DFT results

clean Ru(0001), reaction RuCpEt(CO)2 → Ru(C5H5)Et(CO)* + CO* (RuCpEt(CO)2 = dicarbonyl(cyclopentadienyl)(ethyl)ruthenium) at a full inhibitor layer of (dimethylamino)trimethylsilane (bound by SiMe3(NMe2) → SiC5H14N* + ½ H2; 1.9 per nm²), surface cell area 1.57 nm²; r2SCAN+rVV10 (remark: the inhibitors move aside, over an unknown barrier); Bader charge of the reacting C atom at the transition state: 0.72 e
methyl-terminated amorphous SiO2 with residual OH (2.8 Si-CH3 and 1.4 OH per nm²), a model of SiOCH, reaction C-H* + RuO4 → C-(RuO4·H)* at a full inhibitor layer of butyltrihydroxysilane (bound by Si(nBu)(OH)3 → SiC4H11O3* + H*; 2.8 per nm²), surface cell area 1.45 nm²; r2SCAN+rVV10 (remark: an unconfirmed saddle; one patch of a glass that a learned potential made; the slab may have a lower form); Bader charge of the reacting C atom at the transition state: -0.80 e; Bader charge of the reacting H atom at the transition state: 0.46 e